According to HSE, interstitial Co in Ta3N5 (Cmcm) (remark: a lower state may be missing; less sure for a partly filled d or f shell; this method missed its lab check) has a (+1/+2) defect level above the top of the valence band of 1.67 eV and a (+1/+2) defect level below the bottom of the conduction band of 0.60 eV.
At the HSE level, a vanadium–vacancy pair, with V substituting for Mo and the vacancy on the S sublattice, in free-standing single-layer 2H-MoS₂ (remark: such values missed their lab check) shows a (−2/−1) defect level above the top of the valence band of 2.53 eV, a (−2/−1) defect level below the bottom of the conduction band of -0.30 eV and a charge-state transition energy E(-1/-2) on the absolute vacuum scale of -3.85 eV.
According to HSE, Mo(In) in ordered In₀.₁₂₅Al₀.₈₇₅N (Cm, #8) (an ordered alloy) (remark: less sure for a partly filled d or f shell; the host's gap may be too narrow) has a (−1/0) defect level above the top of the valence band of 4.23 eV and a (−1/0) defect level below the bottom of the conduction band of 0.32 eV.
According to HSE06 + a hydrogenic model with r²SCAN's band mass, Si(Ga) in zinc-blende GaSb (F4̄3m, #216) (remark: an unsure finite-size correction; spin-orbit coupling matters here, and is left out; not converged with the cell's size; this method missed its lab check) has a (0/+1) defect level above the top of the valence band of 0.88 eV and a (0/+1) defect level below the bottom of the conduction band of 0.00 eV.
According to r²SCAN, Pt(Si) in β-Si₃N₄ (P6₃/m, #176) (net spin 1 μB at charge +1 and 0 μB at charge 0) (remark: this method missed its lab check) has a (0/+1) defect level above the top of the valence band of 0.49 eV and a (0/+1) defect level below the bottom of the conduction band of 4.50 eV.
At the r²SCAN level, N on P's site next to interstitial H in zinc-blende GaP (F-43m) (in its lowest form at each charge) (remark: not checked against measurements) shows a (0/+1) defect level above the top of the valence band of 0.99 eV, a d(E_T − E_V)/dp, +1/0 level of -12 meV/GPa and a pressure coefficient of E_C − ε(+1/0) of -7 meV/GPa.
According to r²SCAN with HSE06 band edges, P(C) in B₄C (Cm, #8) (on the 2a site with 6 B neighbours at a mean 1.74 Å) (remark: the host's gap may be too narrow; this method missed its lab check) has a (−1/+1) defect level above the top of the valence band of 3.07 eV and a (−1/+1) defect level below the bottom of the conduction band of 0.73 eV.
At the r²SCAN level, V(S) in zinc-blende ZnS (F4̄3m, #216) (in its lowest form at each charge) (remark: not checked against measurements) shows a (0/+2) defect level above the top of the valence band of 1.17 eV, a d(E_T − E_V)/dp, +2/0 level of -128 meV/GPa and a pressure coefficient of E_C − ε(+2/0) of 186 meV/GPa.